Sr2Cu2O5 (space group Aem2) was studied in r2SCAN, where its volume equals 13 Å³ per atom.